DFT results

According to rev-vdW-DF2, ZrCl4/Pd(111), clean surface (associative (non-dissociative) adsorption at 0.95 nm⁻²) has a minimum Zr-Pd distance between adsorbate Zr and surface Pd of 2.80 Å.
According to a collision-limit estimate on r2SCAN-D4//PBE0-D3(BJ), the gas-phase reaction [HfH4]2 → 2 HfH4 (remark: not checked against measurements) has an upper-bound log10 k(p→∞) at 200 °C, with k in s⁻¹ of -2.7, an upper-bound log10 k(p→∞) at 300 °C, with k in s⁻¹ of 0.5 and an upper-bound log10 k(p→∞) at 400 °C, with k in s⁻¹ of 2.8.
According to r2SCAN+rVV10//rev-vdW-DF2, Ru(CH2CHCHCH2)(PhEt) adsorbed on Ru(0001) precovered with 1.3 PhEt per nm² (1.59 nm² cell, PhEt: ethylbenzene) (remark: the same calculation in rev-vdW-DF2 missed its lab check on clean surfaces) has a surface binding energy of the adsorbate, Eb (negative if bound) of -3.02 eV and a shift in adsorption energy vs. the clean surface (positive if weaker) of 0.89 eV.
At the LAK on r2SCAN geometries level, an In atom (bonded to 6 O; 3.47 Å from the defect) at an O vacancy (charge +2; the missing O was bonded to 2 In and 1 Ga; nearest metals Ga at 1.8 Å, In at 2.5 Å, In at 2.6 Å, In at 2.9 Å and In at 3.4 Å) in In-Ga-O in the amorphous phase (In:Ga at. ratio 2:1) (remark: such values missed their lab check, which had only other elements; a learned potential made the glass; includes a lasting rearrangement of the glass) shows a C_Q (e²qQ/h) of ¹¹⁵In of 175 MHz.
At the r2SCAN+rVV10 level, a free-standing (101) film of 6 cation layers cut from rutile (P42/mnm) SnO2 (with 1 HF taken up on each face per 27 Å² cell) (remark: not checked against measurements; sensitive to the arrangement of H; the k-mesh can miss a band edge) shows an electron affinity from the bulk CBM, averaged over both surfaces of 6.62 eV.
At the DFT-LDA level, polar orthorhombic (Pca21) ZrO2 with Ca on 3.12% of the cation sites and Nb on 6.25% of the cation sites (stress-free, one quasi-random Zr29Nb2CaO64 cell, single domain, axis 1 the long one and 3 along the polarization as counted from fluorite) (remark: not checked against measurements) shows a stiffness tensor element c11 of 391 GPa, a stiffness tensor element c22 of 383 GPa, a stiffness tensor element c33 of 362 GPa, a stiffness tensor element c23 of 130 GPa, a stiffness tensor element c13 of 125 GPa and a stiffness tensor element c12 of 161 GPa.
At the r2SCAN ΔSCF on HSE06 geometries level, a C atom (bonded to 1 C at 1.69 Å and 3 Si at 1.90 to 1.91 Å; 0.0 Å from the defect's centre; at the interface at the Si face (0001) of 4H-SiC) at a C dangling bond (backed by three Si, a C adatom over a second-layer C) (charge +1; at the interface at the Si face (0001) of 4H-SiC) in a stack of model 2 of SiO2 on polar 4H-SiC surfaces (remark: atoms' shifts narrowly missed their lab check; one small model of the interface) shows a XPS binding-energy shift of C 1s from the same atom's defect-free value of 1.76 eV.
At the PBE0-D3(BJ)//ωB97X-D3(BJ) level, the dissociative attachment of a free electron to IrCl(PF3)2 (gas phase, products Ir(PF3)2⁻ and Cl) (remark: not checked against measurements) shows a 0 K thermochemical limit for the reaction of 1.75 eV.
At the r2SCAN ΔSCF on r2SCAN+rVV10 geometries level, a Mo atom (bonded to 6 C) of intact adsorbed Mo(CO)6 on bare non-crystalline InGaZnO4 (θ = 0.86 nm⁻²) (remark: its lab check passed, but had no case like this; one small patch, and a learned potential made the glass; its calibration, in a metal, may not carry over; less sure for a transition metal in a compound) shows a Mo 3d5/2 binding energy (referenced to the vacuum level of the adsorbate-free surface, calibrated to one measured line) of 234.68 eV.
At the r2SCAN+rVV10 level, EtSH adsorbed on α-cristobalite SiO2(101) with 4.9 single silanols per nm² (associative (non-dissociative) adsorption at 0.61 nm⁻²) (remark: this method missed its lab check) shows an adsorption energy, negative when adsorption is favourable of -0.62 eV.
At the r2SCAN+rVV10//rev-vdW-DF2 level, *CH2CHCH2 → *CH2CHCH + *H on NiSi2(111) (Si-terminated) (remark: not checked against measurements) shows a ΔE_rxn (species adsorbed separately) of 0.10 eV.
According to ωB97M-V/SMD//B3LYP-D4, the aqueous cleavage of the Zn-O bond of Zn(OH)(H2O)2-OZn(OH)(H2O)2 (a cluster model of an oxide of In, Ga, Zn or Sn, such as IGZO or ITO) by HCl (3 further explicit waters, etchant at 1 mol/L, its parts already together, a path on which the metal first binds the new group) (remark: this method missed its lab check; the metal has fewer neighbors than in many solids, so may react far more easily than its film; the metal may hold too few waters; ωB97M-V's barriers on metals are below measured ones; forms with a further bridge, which can be much lower, were left out) has a ΔG‡(25 °C, largest rise from reactants or any earlier minimum) of 44.5 kJ/mol and a log10 of the Eyring rate constant per bond (s⁻¹) at 25 °C and 1 M preassociated etchant of 5.0.
At the ωB97M-V//ωB97X-D3(BJ) level, the gas-phase dissociative electron attachment e⁻ + HfCpH3 → HfCpH2⁻ + H (remark: not checked against measurements; a ground state's spin is unsure) shows a 0 K thermochemical limit for the reaction of 3.01 eV.
According to r2SCAN on r2SCAN+rVV10 geometries, a C atom (bonded to H, N and 2 C; one of 2 alike) of intact adsorbed SiH3(NiPr2) on clean (010) face of orthorhombic NiSi (Pnma, shortest axis b) (θ = 0.89 nm⁻²) (remark: the thin slab distorts; the surface is metastable, as it has a lower form) has a ground-state partial charge on C from Bader analysis of 0.30 e, a Bader charge of C with the core hole (hole charge included) of -0.74 e, a change in adsorbate Bader electron population from the ground state to the core-hole state (overestimates electron transfer) of 0.46 and a max–min spread in initial-state C 1s chemical shifts among like atoms of 0.07 eV.
According to HISS, an N vacancy near the interface of amorphous Al2O3 on amorphous Si3N4 (0.2 Å into the amorphous Si3N4 from interface 2, at a site bonded to 2 Al + 2 Si) (remark: one site in one model; the defect moves or rebonds away from this site; includes a wider rearrangement of the stack; the same calculation in HSE06 missed its lab check) has a U_eff (q = +1) of 0.47 eV.
According to B2GP-PLYP-D3(BJ)//ωB97X-D3(BJ), gaseous TaCl(OMe)⁺ (triplet, cation of: chloro(methoxo)tantalum) (remark: the singlet is spin-contaminated, so the true gap is probably about twice this) has a ΔE_elec(singlet − triplet) of 0.13 eV.